Simulation summary

Calculations on a surface Mo atom (bonded to 10 Mo, and to N of the adsorbate; 0.2 Å above the adsorbate-free surface's top heavy atom; one of 3 alike) beside intact adsorbed ZrCp(NMe2)3 on clean Mo(110) surface (coverage 0.89 per nm²) with r2SCAN+rVV10 yield a minimum Mo–Mo bond length of 2.65 Å, a d_max(Mo–Mo) of 3.23 Å and a molybdenum–nitrogen bond distance to the adsorbate of 2.28 Å.